Computed values

| Crystal | Case | Theory | Remark | Minimum Ru–O bond length [Å] | Longest Ru–O bond [Å] | Adsorbate–substrate bond distance d(Ru–Co) [Å] | Perpendicular height above the outermost heavy atom of the adsorbate-free substrate [Å] |
|---|---|---|---|---|---|---|---|
| clean CoSi2(111) with the surface stacking sequence Si/Co/Si | Ru atom (bonded to 4 O, and to Co of the surface) of intact adsorbed RuO4, θ = 0.91 nm⁻² | r²SCAN+rVV10 | partly dissociated, with a bond stretched by over 18%; may be in another magnetic state; at best metastable, as a reacted form is lower; a bond of the surface opens | 1.97 | 2.00 | 2.41 | 1.6 |